Calculated properties

- MoI* + H* -> Mo* + HI* on molybdenum(111): rev-vdW-DF2 Mo-I bond length in the transition state (breaking bond) 3.80 Å, I–H distance in the transition state, forming bond 1.79 Å, transition-state imaginary-mode wavenumber with immobile slab atoms, sign dropped 308 cm^-1, net atomic Bader charges summed over the adsorbate in the transition state -0.35 e, ZPE correction to E_a,fwd -0.06 eV
- elementary step Mo(NH2)I3* → Mo(NH2)I2* + I* on β-Mo2N(001) (Mo/N termination): rev-vdW-DF2 (remark: the program warned about an electronic state; further bonds break past the saddle) Mo-I bond length in the transition state (breaking bond) 3.27 Å, transition-state imaginary-mode wavenumber with immobile slab atoms, sign dropped 50 cm^-1, net atomic Bader charges summed over the adsorbate in the transition state -1.01 e, ZPE correction to E_a,fwd -0.02 eV